DFT results

compound & symmetry & case & theory & work function Φ [eV] \\
\hline
tetragonal Co5 Rh6 Si1 & P4/mmm & (113) surface plane & r2SCAN & 4.80 \\
Co5Ge & P-3m1 & (01-11) surface & r2SCAN & 4.43 \\
monoclinic O6 Ti1 W2 & P2₁/c & (111̄) surface plane & r2SCAN & 5.13 \\
monoclinic As1 Au2 P2 & C2/m & (001) surface plane & r2SCAN & 4.83 \\
hexagonal Co1 Mg2 Ni3 & P6₃/mmc & (101̄2) surface plane & r2SCAN & 3.93 \\
Sr20Ge11 & Amm2 & (110) surface & r2SCAN & 2.26 \\
Cu3Au-type Pt₃Cd & - & (110) surface plane & r2SCAN & 4.85 \\
monoclinic Cu5 O6 & C2/m & (100) surface plane & r²SCAN+U+rVV10 & 6.53 \\
triclinic La8 N16 Sr1 Zr7 & P1̄ & (103) surface plane & r2SCAN & 1.58 \\
cubic Laves phase YCo₂ & Fd3̄m & (111) surface plane & r2SCAN & 2.60 \\
tetragonal Bi1 Th1 & P4/nmm & (001) surface plane & optB86b-vdW & 4.02 \\
Sc5Te4Se4 & C2/m & (001) surface & r²SCAN+rVV10 & 6.83 \\
cubic La1 Pd3 S4 & Pm3̄n & (111) surface plane & LDA & 4.55 \\
tetragonal dizirconium silicide & I4/mcm & (103) surface plane & r2SCAN & 3.59 \\
orthorhombic Ga2 Ti1 Zn1 & Pmma & (100) surface plane & r2SCAN & 4.09 \\
monoclinic bismuth monotelluride & C2/m & (001) surface plane & r2SCAN & 5.14 \\
LuPtP & P-6m2 & (11-22) surface & r2SCAN & 4.07 \\
orthorhombic Au1 In2 Pd1 Rh1 & Pmc2₁ & (010) surface plane & r²SCAN+rVV10 & 4.75 \\
tetragonal Cu4 Na1 Sn2 Zn5 & P4/mbm & (101) surface plane & r2SCAN & 4.05 \\
rhombohedral N10 Sc2 Zr7 & R3̄m & (0001) surface plane & r2SCAN & 6.33 \\
rhombohedral copper monosulfide & R3̄m & (0001) surface plane & r2SCAN & 3.86 \\
ScRu2B2 & Fddd & (111) surface & r2SCAN & 3.95 \\
Magnéli phase Ti₈O₁₅ & - & (11̄0) surface plane & r2SCAN & 4.18 \\
TiVAl2 & I4/mmm & (111) surface & PBEsol & 4.12 \\